First-principles data

| formula | space group | system | functional | result |
|---|---|---|---|---|
| Heusler ScPd2In | Fm-3m | - | Meep, on r²SCAN | extinction ratio of the wire grid at 365 nm 29.9 dB; transmittance of the wire-grid polariser at a wavelength of 365 nm 65 % |
| Ti3GeO8 | I-42m | - | HSE | V/N 9.5 A^3/atom |
| Al2Te2Se | Cc | temperature: 300 | r²SCAN+rVV10 | maximum directional lattice thermal conductivity at 300 K from the Boltzmann transport equation with r2SCAN 5.01 W m⁻¹ K⁻¹; lattice contribution to the thermal conductivity at 300 K (directional average, single isotope per element, r2SCAN + BTE) 4.26 W m⁻¹ K⁻¹; r2SCAN BTE 4ph share of heat-carrying phonon scattering at T = 300 K 14.2 %; phonon mean free path at 50% cumulative lattice thermal conductivity at 300 K (BTE, r2SCAN) 87.5 nm; phononic thermal conductivity κph parallel to the crystallographic a axis at 300 K from the BTE at the r2SCAN level 3.96 W m⁻¹ K⁻¹; component of the lattice thermal conductivity tensor along b at 300 K (DFT-r2SCAN, BTE) 3.78 W m⁻¹ K⁻¹ |
| Ca3Ag2Al7 | R-3m | - | r²SCAN | calculated density 3.60 g/cc; energy relative to the most stable decomposition products -6 meV atom⁻¹; atomization energy per atom 3.43 eV/atom; Fermi-level density of states 0.38 per eV per atom |
| Hf3SiC | Cmcm | (010) surface | r²SCAN | E_surf 2.25 J m⁻² |
| HfZr4N5 | I4/m | - | Eliashberg theory (on r²SCAN's linear response, with PBEsol's spin-orbit correction) | r2SCAN superconducting coherence length in the clean limit, including any spin-orbit correction 52 nm; electron–phonon coupling constant times mean square phonon energy (r2SCAN, including any spin–orbit correction) 1206 meV²; logarithmic moment ω_log of the Eliashberg spectral function at the r2SCAN level, after any spin-orbit correction 28.3 meV |
| TiLu2O5 | No. 63 | - | r²SCAN | calculated density 7.15 g/cc; energy relative to the most stable decomposition products 64 meV atom⁻¹; atomization energy per atom 7.08 eV/atom |
| Co3AlSi5 | C2/c | - | r²SCAN | minimum principal-axis plasma energy ħω_p,min 4.83 eV; plasma frequency anisotropy ωp,mid/ωp,max along the principal axes 0.88 |